bare amorphous HfO2, bis(ethylcyclopentadienyl)ruthenium adsorbed, 1.19 nm² cell by r²SCAN+rVV10 (remark: crowded by its periodic images; one patch of a glass that a learned potential made) => nearest-neighbour distance from the molecule's C to surface Hf 2.60 angstrom, net Bader charge on the adsorbed molecule 0.08 e